At the DFT-r2SCAN level, Co9Zr2Hf [R-3m] shows a formation energy of -0.06 eV per atom.
At the DFT-PBEsol level, NbTiSb [I4/mmm] shows a bulk modulus of 133 GPa.
At the BEEF-vdW level, WMoNb2V4Se16 [Amm2] shows a net magnetic moment of 0.17 μB per atom.
At the DFT-PBEsol level, NaBrF2 [R-3m] shows a mean electron effective mass of 0.82 electron masses.
According to TASK, C8H6I4 [P-1] (pressure: 1.5 GPa) (remark: doubtful) has a mean electron effective mass of 2.91 electron masses.
At the DFT (LDA) level, Zn5CdSe4Te2 [P31m] (biaxially strained by -1.6% in the (0001) plane) shows a hole mass (harmonic mean over directions) of 0.213 m_e.
At the MACE-MPA-0 (machine-learned potential) level, FePt2Ni6 [C2/m] shows a bulk modulus of 216 GPa.
According to Hartree-Fock, AlGa4CuTe8 [P-42m] (+3% [001] uniaxial strain, lateral dimensions fixed) has an onset of strong absorption (10 per μm) of 6.599 eV, a reflectance at 589 nm of 13.95 %, a refractive index at 589 nm of 2.192, an extinction coefficient at 589 nm of 0.000, a refractive index at 193 nm of 2.865 and an extinction coefficient at 193 nm of 0.007.
According to WC, TaScN2O [P4mm] (remark: doubtful) has a hole mass (harmonic mean over directions) of 0.579 m_e.
According to M06-HF, Al3ScN4 [P-43m] has a median energy of the optical transitions of 14.50 eV.
At the SCAN+rVV10 level, Mo2NbSe4Te2 [P-6m2] shows a computed band gap of 0.00 eV.
According to HSE06+D3, C5H5NO3S [P21/c] (at 1.5 GPa) has a computed smallest direct gap of 4.334 eV.
At the DFT-r2SCAN level, LaAlSe3 [R-3c] (remark: doubtful: the cell is unstable against strain in DFT) shows an elastic constant C11 of 68.53 GPa, an elastic constant C12 of 112.9 GPa, an elastic constant C13 of 46.46 GPa, an elastic constant C33 of 97.89 GPa and an elastic constant C44 of -6.48 GPa.
According to DFT-r2SCAN, ZnCr [P4/nmm] (FM configuration) has a net magnetic moment of 0.00 μB per atom.
At the evGW@r2SCAN level, MgC2 [P42/mnm] (-0.75% biaxial strain in the (110) plane) shows a computed band gap of 5.16 eV.
At the SevenNet-0 (machine-learned potential) level, VFe2C [Pna21] (-0.75% uniaxial strain along [100]) shows a volume of 10.0 Å³ per atom.
At the BLYP level, CuRh2Ti3 [P-3m1] shows a density of states within about 0.2 eV of the Fermi level of 1.128 states/eV per atom.
At the DFT-PBEsol level, Zn2Pd2Ba3 [Immm] shows a volume of 28.4 Å³ per atom.
According to MGGAC, TeAsI [C2/m] has a hole mass (harmonic mean over directions) of 1.016 m_e.
At the DFT-HSE06 level, KTlCl2 [R-3m] shows a formation energy of -1.56 eV per atom.
At the r2SCAN+rVV10 level, TaW6Ru [P4/mmm] shows a computed band gap of 0.00 eV.
At the DFT-r2SCAN level, Hf6C2B [P-31m] (P-31m-ordered, unlike-pair fraction 67%) shows a density of states within about 0.4 eV of the Fermi level of 0.643 states/eV per atom.
According to SOGGA11, SnGe4Se5 [Immm] (-2% uniaxial strain along [001]) has a volume of 21.6 Å³ per atom.
According to DFT-PBEsol, CoV6Si7 [P4/mmm] (remark: doubtful: the cell is unstable against strain in DFT) has an elastic constant C11 of 365.7 GPa, an elastic constant C12 of 50.00 GPa, an elastic constant C13 of 162.3 GPa, an elastic constant C33 of 299.1 GPa and an elastic constant C44 of 86.23 GPa.